Simulation summary

- hexafluoroacetylacetone (enol) adsorbed on bare α-Al2O3(0001), coverage 0.73 per nm², reacted: split into C5HO2F6 (on Al) and H (on O), 1 O-H bond opened: HSE06-D3//r²SCAN+rVV10 (remark: not checked against measurements; other products may be lower) reactive adsorption energy relative to the gas-phase molecule (negative = exothermic) -2.89 eV